Simulation summary

Q: What does MS-B86bl give for HfZrIr2W2 [Imm2] (remark: doubtful: the cell and its end members may not have kept one structure)?
A: The enthalpy of mixing ΔH_mix from the F4̄3m end members HfZrW₄ and HfZrIr₄ is -61.37 meV per atom.